First-principles data

PBEsol gives polar orthorhombic (Pca21) Hf0.5Zr0.5O2 with Er on 6.25% of the cation sites and compensating vacancies on 1.56% of the O sites ((001) film at -2% biaxial strain, one quasi-random Hf15Zr15Er2O63 cell) (remark: not checked against measurements) a mean static permittivity (at fixed strain) of 22.7, a static permittivity normal to the film (at fixed strain) of 24.9, a mean optical permittivity of 5.26, a static permittivity along the long axis a (at fixed strain) of 19.6, a static permittivity along b (at fixed strain) of 23.6 and a static permittivity along the polar axis c (at fixed strain) of 24.9.
r2SCAN ΔSCF on r2SCAN+rVV10 geometries predicts that a surface Al atom (bonded to 6 Ni and 2 Al, and to O of the adsorbate; 0.2 Å above the adsorbate-free surface's top heavy atom) beside intact adsorbed EtOH on clean (110) surface of NiAl (adsorption density 1.08 nm⁻²) (remark: its lab check passed, but had no case like this; its calibration, in a metal, may not carry over) has a core-level Al 2p3/2 binding energy (from the Fermi level, calibrated to one measured line) of 72.86 eV.
ωB97M-V/SMD//B3LYP-D4 gives the aqueous cleavage of the Ge-Ge bond of GeH2(GeH3)-GeH3 (a cluster model of germanium) by HO2⁻ (keeping its O-O bond) (3 further explicit waters, etchant at 1 mol/L, direct path with no adduct) (remark: this method missed its lab check; no saddle was found, so a constrained structure stands in for it; a structure keeps a stray imaginary mode) a Gibbs energy of the first transition state relative to the separated reactants (Ge-O forms and Ge-Ge breaks, 25 °C) of 93.3 kJ/mol.
ωB97M-V//ωB97X-D3(BJ) predicts that the gas-phase dissociative electron attachment e⁻ + InH2I → InHI + H⁻ (remark: not checked against measurements) has a thermochemical threshold energy at 0 K of 2.15 eV.
LAK + Boltzmann transport with a constant mean free path predicts that orthorhombic Lu6 Ni2 Sn1 in Immm, no. 71 (r2SCAN-relaxed structure, a < b < c) (remark: not checked against measurements) has a transverse orbital magnetoresistance Δρ/ρ (averaged over three axes, with field times mean free path at 100 T nm) of 4.1 %, a transverse orbital magnetoresistance Δρ/ρ (averaged over three axes, with field times mean free path at 1000 T nm) of 100 %, a longitudinal orbital magnetoresistance Δρ/ρ (averaged over three axes, with field times mean free path at 100 T nm) of 1.7 % and a longitudinal orbital magnetoresistance Δρ/ρ (averaged over three axes, with field times mean free path at 1000 T nm) of 27 %.
ωB97M-V//ωB97X-D3(BJ) gives dissociative electron ionisation of an isolated WSCl₃ molecule into WCl₃⁺, atomic sulfur and 2 outgoing electrons (remark: not checked against measurements; a ground state's spin is unsure) a thermochemical threshold energy at 0 K of 13.07 eV.
HSE06 gives In on Pb's site in tetragonal PbTiO3 in P4mm (remark: a further charge may be stable; not checked against measurements) a highest stable charge of 1 e and a lowest stable charge of -1 e.
r2SCAN predicts that Si-doped tetragonal ZrO₂ (P42/nmc) with 3.12% of the cation sites substituted (0 GPa, Zr₃₁SiO₆₄ quasirandom supercell, single configuration) (remark: not checked against measurements) has a theoretical band gap (counting any defect levels) of 4.58 eV.
r2SCAN gives the H–Pt complex (Hᵢ–Pt_Si) in diamond cubic Si in Fd3̄m, no. 227 (charge +1, Cs symmetry, local vibrational mode: the highest of 2, mainly a stretch of Pt-H) (remark: the structure may be metastable in r2SCAN; may depend on the cell's size and k-points; the neighbours' giving way would lower it by roughly 2%) an anharmonic fundamental wavenumber (along this mode alone) of 1704 cm-1, an anharmonic first-overtone wavenumber of 3341 cm-1, an anharmonic fundamental wavenumber (with D in place of H) of 1222 cm-1, an anharmonic H/D wavenumber ratio of 1.394 and an anharmonic change of the wavenumber (from the harmonic one) of -3.7 %.
HSE06-D3(BJ)//r2SCAN+rVV10 gives the reaction H2O(g) → OH* + H* (dissociative adsorption; OH goes to the Ga rest atom and H to the Ga adatom) at an adatom and the nearest rest atom (bare Ga and bare Ga) on GaN (0001) surface, 2×2, Ga adatoms, otherwise adsorbate-free (1.05 nm² supercell) (remark: r2SCAN+rVV10 missed its lab check on barriers) an activation barrier (from the adsorbed state) of 0.73 eV, a transition-state energy (relative to the separated reactants) of -0.59 eV and a reverse barrier of 1.05 eV.
r2SCAN-D4//ωB97X-D3(BJ) gives the gas-phase dissociation LaEtCl2 → LaEtCl + Cl (remark: not checked against measurements) a bond dissociation energy at 0 K of 5.32 eV.
RPBE on rescaled PBEsol geometries gives a freestanding 0.4 nm thick membrane with (111) surface orientation, made of cubic Co in Fm3̄m, no. 225 (2-layer slab) (remark: not checked against measurements) an excess energy over the bulk crystal (0 K) of 0.612 eV/atom and an excess energy per nominal surface area (0 K) of 1.80 J/m².
ωB97M-V/C-PCM//B3LYP-D4 gives the aqueous cleavage of the Si-O bond of Si(C3H7)(OH)2-OSiH3 (a cluster model of a low-k film or a silane's monolayer) by acid hydrolysis with H3O⁺ (3 further explicit waters, etchant at 1 mol/L, associative path) (remark: this method missed its lab check; probably too high, as the hydronium must stay beside the bond) a Gibbs energy barrier at 25 °C (largest rise from the reactants or any minimum reached first) of 89.4 kJ/mol and a log10 of the Eyring rate per bond in s⁻¹ (25 °C, 1 mol/L of etchant) of -2.9.
LDA gives (Li, Ga)-codoped w-ZnO with Li on 25% and Ga on 25% of cation sites (zero stress, one Zn₂₄Li₁₂Ga₁₂O₄₈ special quasirandom structure (SQS), single-domain) (remark: not checked against measurements) a piezoelectric constant e33 of 1.32 C/m², a piezoelectric constant e31 of -0.58 C/m², a piezoelectric constant e15 of -0.53 C/m² and a piezoelectric constant e31,f of a clamped film of -1.17 C/m².
RPA@PBEsol//r2SCAN+rVV10 gives MoO₂Cl₂/monolayer MoS₂, freestanding (molecularly adsorbed at 0.72 per nm²) (remark: not checked against measurements) an adsorption energy (negative if bound) of -0.38 eV.
B3LYP-D4/C-PCM predicts that the intermediate in the aqueous oxidation of the Si-Si bond of SiHF2-SiH3 (a cluster model of silicon) by peracetic acid (3 further explicit waters, etchant at 1 mol/L, multistep oxidation; at this point: adduct) has a Si-Si distance (bond to the leaving group) of 2.356 Å, a Si-O distance (new bond) of 1.883 Å and an angle between the new bond and the bond to the leaving group of 93 degrees.
ωB97M-V/SMD//B3LYP-D4 gives the aqueous cleavage of the Si-O bond of Si(CH3)2-O in the ring Si(CH3)2O(SiH2O)2 (a cluster model of a low-k organosilicate) by water (adduct-free direct route in pure H₂O, 3 explicit waters in addition to the reactants) (remark: this method missed its lab check; the change with temperature is unreliable) a Gibbs energy barrier at 80 °C (largest rise from the reactants or any minimum reached first) of 140.7 kJ/mol, a log10 of the Eyring rate per bond in s⁻¹ (80 °C, in pure water) of -7.9, a Gibbs energy barrier at 160 °C (largest rise from the reactants or any minimum reached first) of 154.1 kJ/mol and a log10 of the Eyring rate per bond in s⁻¹ (160 °C, in pure water) of -5.6.
HSE06 gives As on Si's site next to O on C's site in 4H-SiC in P63mc (4H polytype, charge +2, spin 1/2, on the hexagonal site of C and the quasi-cubic site of Si, about Cs symmetry, nucleus: C with 4 Si at 1.87 to 1.89 Å, 4.64 Å from the atom with the most spin) an isotropic ¹³C hyperfine coupling a of 12.2 MHz, an axial ¹³C hyperfine coupling b (A∥ = a + 2b) of 2.37 MHz, a net spin on the atom (in its Voronoi cell) of 0.022 electrons, a net s spin on the atom (in its PAW sphere) of 0.002 electrons and a net p spin on the atom (in its PAW sphere) of 0.013 electrons.
PBE0-D3(BJ)//ωB97X-D3(BJ) gives dissociative electron attachment to gas-phase RhOI yielding RhI⁻ + O (remark: not checked against measurements) a thermochemical threshold energy at 0 K of 2.06 eV.
HSE06-D3(BJ)//r2SCAN+rVV10 gives the reaction Al* + 3 F* + NH3(g) → Al vacancy + AlF3(NH3)(g) at a top Al atom (originally bonded to 3 O and 3 F) on fluorinated (0001)-oriented alpha-phase Al₂O₃, fluorine areal density 15.3×10¹⁴ cm⁻² (1.37 nm² supercell) (remark: not checked against measurements) an overall reaction energy per atom removed of 2.79 eV.
ωB97X-D3(BJ) gives the gas-phase silylation reaction InCl₃ + Si₂H₆ → In(SiH₃)Cl₂ + SiH₃Cl an activation entropy at 298 K and 1 bar (from separated reactants, singlet path) of -158.0 J/(mol K) and a zero-point contribution to the activation enthalpy (from separated reactants, singlet path) of 6.6 kJ/mol.
HSE06 gives Sn on Al's site in AlSb in F-43m (charge +1) an on-site force constant of Sn (in any direction) of 9.5 eV/Å².
PBEsol gives (Ca, Sn)-codoped w-AlN with Ca on 4.17% and Sn on 4.17% of cation sites (0 GPa, Al₄₄Ca₂Sn₂N₄₈ quasirandom supercell, single configuration) (remark: the same calculation in r2SCAN+rVV10 missed its lab check) an electromechanical coupling kt² of 8.1 %.
RPBE//rev-vdW-DF2 gives the reaction Ti(N(CH3)2)* → Ti* + N(CH3)2* on Si-terminated C49-TiSi2(021) (axes a < c < b) an activation barrier from the adsorbed reactant of 1.72 eV.